DFT results

K₇(O₂)₆Cl in R3̄ by r2SCAN -> effective density of states at the valence band edge at room temperature 2.2e+21 cm⁻³, energy separation to the next valence band of the same spin 0.00 eV, magnitude of the VBM offset between spin channels 0.50 eV
GdYF₆ in P6̄ by r2SCAN -> effective density of states at the valence band edge at room temperature 6.9e+20 cm⁻³, energy separation to the next valence band of the same spin 0.03 eV, magnitude of the VBM offset between spin channels 0.21 eV
NiMoF₆ in R3̄ by r2SCAN+U -> effective density of states at the valence band edge at room temperature 1.7e+21 cm⁻³, energy separation to the next valence band of the same spin 0.00 eV, magnitude of the VBM offset between spin channels 1.74 eV
MnFeCl₅ in C2/c by r2SCAN+U+rVV10 -> effective density of states at the valence band edge at room temperature 2.1e+19 cm⁻³, energy separation to the next valence band of the same spin 0.72 eV, magnitude of the VBM offset between spin channels 1.13 eV